Computed values

Compound & Symmetry & expt. & Method & Result \\
\hline
orthorhombic ZnBa$_{2}$As$_{2}$ & Ibam & - & r2SCAN, of the electrons alone, at long wavelengths & birefringence 0.335; refractive index 3.010 \\
orthorhombic Ag$_{2}$GeS$_{3}$ & Cmc2$_{1}$ & - & r2SCAN, of the electrons alone, at long wavelengths & birefringence 0.149; refractive index 2.689 \\
Na2AgAlP2 & Ibam & - & r2SCAN, of the electrons alone, at long wavelengths & birefringence 0.525 \\
paraelectric SbSI & Pnma & SbSI (phase not stated): refractive index = 3.8 (single crystal, greatest principal value, typical value) & r2SCAN, of the electrons alone, at long wavelengths & birefringence 0.953; refractive index 3.009 \\
Ba3I5Cl & Amm2 & - & r2SCAN, of the electrons alone & birefringence 0.028; refractive index 2.001 \\
orthorhombic AuK$_{2}$Sb & Cmcm & - & r2SCAN, of the electrons alone, at long wavelengths & birefringence 0.736; refractive index 2.643 \\
Na2ZrSe3 & C2/m & - & r2SCAN, of the electrons alone, at long wavelengths & birefringence 0.443; refractive index 2.570 \\
MgBe3Ge2O8 & P3 & - & r2SCAN, of the electrons alone, at long wavelengths & birefringence 0.048; refractive index 1.548 \\